{"compound": "gas-phase ion-pair process e⁻ + HfF3(OH) → HfF3⁺ + OH⁻ + e⁻", "method": "r2SCAN-D4//ωB97X-D3(BJ)", "remark": "not checked against measurements", "thermodynamic energy threshold E_thr at 0 K [eV]": 12.09}
{"compound": "gas-phase dissociative ionization e⁻ + Ir(MeCp)(chd) → Ir(chd)⁺ + MeCp + 2 e⁻", "system": "chd: 1,3-cyclohexadiene", "method": "r2SCAN-D4//ωB97X-D3(BJ)", "remark": "not checked against measurements", "thermodynamic energy threshold E_thr at 0 K [eV]": 11.35}
{"compound": "Ti substituting for Si at the coincidence interface of C54 TiSi2(001) with Ti-terminated TiN(111)", "system": "1.38 nm² per antisite atom, 7:19 coincidence of surface unit cells, 4.2° in-plane rotation, strain in TiN of -3.1% and -3.6%, a-axis shortest and c-axis longest", "method": "r²SCAN", "remark": "not checked against measurements; an idealized interface, with no sites tried inside the TiN; a lower, rearranged form isn't counted; may not be fully relaxed; the host has moments that may be an artifact; the interface was relaxed in a higher electronic state; the conductor would break within itself first", "free-surface segregation energy in TiSi2, antisite on the TiSi2 fracture surface, referenced to a bulk substitutional site (negative if bound) [eV]": -1.62}
{"compound": "bare Ru(0001)", "system": "reaction CH3S* → CH3* + S* at a full inhibitor layer of methanethiol (bound by MeSH → CH3S* + ½ H2; 6.3 per nm²), 1.57 nm² cell", "method": "r2SCAN+rVV10", "dTS(S–C) of the bond cleaved in the reaction [angstrom]": 2.19, "lower bound on the imaginary frequency of the transition state [cm⁻¹]": 342, "zero-point energy correction to the activation energy [eV]": -0.06}
{"compound": "SF4 adsorbed on OH-terminated amorphous Al2O3 (7.2 OH nm⁻²)", "system": "not dissociated, surface concentration 0.90E14 cm-2", "method": "r2SCAN+rVV10", "remark": "not checked against measurements; partly dissociated, with a bond stretched by over 18%; one small patch, and a learned potential made the glass; the surface is metastable, as it has a lower form; at best metastable, as a reacted form is lower in r2SCAN+rVV10", "adsorbate binding energy Eb (more negative = stronger binding) [eV]": -0.94}
{"compound": "gas-phase dissociative electron attachment e⁻ + InMe(SH) → In(SH) + CH3⁻", "method": "CCSD(T)//ωB97X-D3(BJ)", "remark": "not checked against measurements", "thermodynamic energy threshold E_thr at 0 K [eV]": 0.71}
{"compound": "amorphous HfO2 with 6.7 F per nm²", "system": "Mo atom (in ClMoO2; bonded to 2 O and Cl, and to O of the surface) of reacted MoO2Cl2 (split into ClMoO2 (on Hf and O) and Cl (on Hf)), coverage 0.84 per nm²", "method": "r2SCAN+rVV10", "remark": "one small patch, and a learned potential made the glass; the surface is metastable, as it has a lower form; other products may be lower", "shortest Mo-O bond distance [angstrom]": 1.73, "length of the longest molybdenum–oxygen bond [angstrom]": 1.74, "r(Mo-Cl) [angstrom]": 2.24, "adsorbate–substrate bond distance d(Mo–O) [angstrom]": 1.74, "vertical distance above the highest heavy atom of the adsorbate-free surface [angstrom]": -1.0}
{"compound": "an isolated pair of neutral K and I atoms", "system": "lowest electronic state found, head-on collision, by centre-of-mass energy", "method": "scalar-relativistic r2SCAN", "remark": "not checked against measurements", "closest-approach distance at 1000 eV [angstrom]": 0.605, "closest-approach distance at 3000 eV [angstrom]": 0.411}
{"compound": "gas-phase Cl-loss channel [GaCl2Br]⁺ → [GaClBr]⁺ + Cl", "method": "ωB97M-V//ωB97X-D3(BJ)", "remark": "not checked against measurements", "energy of dissociation at 0 K [eV]": 1.22}
{"compound": "generalized stacking fault at half of the 1/6[11-2] displacement on (111) in a random fcc Ir0.5Rh0.5 alloy", "system": "neglecting segregation", "method": "r²SCAN", "remark": "not checked against measurements", "generalized stacking fault energy (GSFE) [mJ/m²]": 599}
{"compound": "gallium monoarsenide", "system": "gallium antisite on the arsenic site, charge -1, spin 1/2, about C3v symmetry, nucleus: As with 4 Ga at 2.45 Å, 7.96 Å from the atom with the most spin, mean of 3 alike", "method": "PBEsol on HSE06 geometries", "remark": "rough, as it's sensitive to the k-mesh", "CQ(⁷⁵As) [MHz]": -6.59}
{"compound": "the gas-phase dissociation TeH(OMe)⁻ → Te(OMe) + H⁻", "method": "ωB97M-V//ωB97X-D3(BJ)", "remark": "not checked against measurements", "energy of dissociation at 0 K [eV]": 2.56}
{"compound": "aqueous cleavage of the Ga-O bond of Ga(OH)2(H2O)-OZn(OH)(H2O)2 (a cluster model of an oxide of In, Ga, Zn or Sn, such as IGZO or ITO) by F⁻", "system": "explicit solvation by 3 further H2O, 1 mol dm⁻³ etchant, mechanism in which the metal first coordinates the new ligand", "method": "LC-ωPBE-D3(BJ)/SMD//B3LYP-D4", "remark": "this method missed its lab check; includes the metal's uptake of water; the metal may hold too few waters; forms with a further bridge, which can be much lower, were left out", "Gibbs free energy of the reactant complex relative to the separated reactants at 25 °C [kJ mol⁻¹]": 7.6, "G(TS1) − G(separated reactants) for Ga–F formation at 25 °C [kJ mol⁻¹]": 34.4, "Gibbs energy with respect to the infinitely separated reactants of the intermediate with the bond intact and a new group other than water coordinated to the metal at 25 °C [kJ mol⁻¹]": 12.6, "Gibbs free energy change ΔG on going from the separated reactants to the second TS (Ga–O scission) at 25 °C [kJ mol⁻¹]": 34.2, "relative Gibbs energy of the post-reaction complex (25 °C, separated reactants as zero) [kJ mol⁻¹]": 26.6}
{"compound": "moly disilicide", "space_group": "I4/mmm", "system": "C11b phase, tensile loading in the [100] direction with the other stresses relaxed, hydrostatic pressure fixed at 4 GPa, stress and strain measured from the hydrostatically loaded state", "method": "r²SCAN", "remark": "past the first instability in r2SCAN", "lateral strain normal to both the tensile axis and [010] at 15% elongation [%]": -1.7, "lateral strain normal to both the tensile axis and [010] at 16.2% elongation [%]": -1.8, "lateral strain normal to both the tensile axis and [010] at 17.5% elongation [%]": -1.9, "lateral strain normal to both the tensile axis and [010] at 20% elongation [%]": -1.7}
{"compound": "an isolated pair of neutral Cl and Ta atoms", "system": "lowest electronic state found, relative to the separate atoms", "method": "scalar-relativistic PBE0", "remark": "not checked against measurements; lacks spin-orbit coupling, which matters here", "pair interaction energy at an interatomic distance of 1 Å [eV]": 130.3, "pair interaction energy at an interatomic distance of 1.1 Å [eV]": 84.19, "pair interaction energy at an interatomic distance of 1.2 Å [eV]": 53.82, "pair interaction energy at an interatomic distance of 1.3 Å [eV]": 33.57, "pair interaction energy at an interatomic distance of 1.4 Å [eV]": 20.22, "pair interaction energy at an interatomic distance of 1.5 Å [eV]": 11.29}
{"compound": "uncovered (110) face of tungsten", "system": "F atom (bonded to 2 W of the surface) of the adsorbed product of the step WF6 → WF5* + F*, adsorbate coverage of 0.88 per nm²", "method": "RPBE ΔSCF on r2SCAN+rVV10 geometries", "remark": "its lab check passed, but had no case like this; the product may have lower forms", "F 1s XPS peak position on a Fermi-referenced binding-energy scale calibrated with one measured line [eV]": 684.34}